Computed values

- AgCdHgAlTe4 [I-4]: PET-MAD-S 1.6+D3(BJ) (machine-learned potential) heat of formation -0.39 eV/atom
- Cd₄Se₃Te [Cm, #8]: LAK (remark: doubtful: it includes the strain energy of another functional's geometry) heat of formation -0.75 eV/atom